Calculated properties

We ran DFT-r2SCAN on Si on Ga's site next to Zn on Ga's site in beta-Ga2O3 (C2/m) and found that its minimum computed energy of the pair at 4.34 Å relative to the pair at its shortest separation (total charge 0) is 0.30 eV.